We ran LAK on r2SCAN geometries on an O atom (bonded to 2 Ga and 1 Zn; 3.28 Å from the defect) at an O vacancy holding one H (charge -1; as H on metal; the missing O was bonded to 1 Ga and 2 Zn; nearest metals Ga at 1.8 Å, Zn at 2.1 Å, In at 2.5 Å, Zn at 3.0 Å and Zn at 3.4 Å) in amorphous form of InGaZnO4 (remark: such values missed their lab check; a learned potential made the glass; metals trap two of the electrons, and in HSE06 such forms are almost never as stable as charge +1; includes a lasting rearrangement of the glass) and found that its C_Q(¹⁷O) is 4.45 MHz.